DFT results

formula; system; theory; average P–Ga bond length over 3 bonds to the defect P [Å]
gallium nitride (GaN); arsenic-phosphorus pair (As_N–P_N), defect charge +2, C1 point symmetry; PBEsol at r2SCAN's lattice; 2.254